Computed values

- cubic KTl2MoF6 (#225): DFT-HSE06 computed Eg (direct) 2.33 eV
- monoclinic CdHCl (#14): DFT-r2SCAN electron effective mass me* along the b direction 0.28 m0, me* at 11° from the ab-plane normal 0.41 m0, electron m* at 11° relative to the a axis 0.42 m0
- trigonal LiTlInCl6 (#149): r²SCAN+rVV10 absolute value of the spin moment μS at the Tl site (SOC included) 0.19 μ_B
- cubic TiFeIrAl (#216): DFT-r2SCAN computed Eg (direct) 0.66 eV, computed electronic band gap Eg with SOC included 0.58 eV
- orthorhombic RbFe2Se3 (#63): r²SCAN+rVV10 shifted to the HSE06 gap computed absorption edge offset above Eg 0.21 eV, photon energy at which the direct absorption coefficient reaches 10 μm⁻¹ 2.34 eV, direct-transition absorption coefficient α(589 nm) 0.00 per μm, photovoltaic efficiency limit of a 0.5 μm film from direct optical transitions 16.4 %
- tetragonal MgW4Ir5 (#123): DFT-r2SCAN formation energy per atom -0.32 eV/atom
- tetragonal Mg2CoRh5B2 (#127): DFT-r2SCAN spontaneous magnetization 0.30 T, P(EF) -26 %
- DyPo (Fm-3m): r²SCAN+rVV10 density of states at the Fermi level 0.63 per eV per atom
- monoclinic Pd2Au5In4 (#10): DFT-r2SCAN ε2^inter(3 eV) 7.2, ε2^inter(5 eV) 5.4
- HfTiMoCu (F-43m): DFT-r2SCAN Hf 5d orbital occupancy per atom 3.1, centroid of the occupied Hf 5d PDOS (EF = 0) -2.28 eV, Ti 3d orbital occupancy per atom 2.8, centroid of the occupied Ti 3d PDOS (EF = 0) -1.69 eV, Mo 4d orbital occupancy per atom 5.7, centroid of the occupied Mo 4d PDOS (EF = 0) -1.72 eV
- orthorhombic NiTiVS4 (#74): r²SCAN + spin-orbit coupling Ni orbital moment for magnetization along the b axis 0.066 μ_B, Ti orbital moment for magnetization along the b axis -0.005 μ_B, V orbital moment for magnetization along the b axis -0.027 μ_B, orbital magnetic moment of nickel with spins along the a axis 0.075 μ_B, orbital magnetic moment of titanium with spins along the a axis -0.006 μ_B, orbital magnetic moment of vanadium with spins along the a axis -0.024 μ_B
- SrCrP2O7 (P21/c): r²SCAN+U average Bader volume per Sr atom 17.0 Å3, average Bader volume per Cr atom 11.4 Å3, average Bader volume per P atom 2.8 Å3, average Bader volume per O atom 15.3 Å3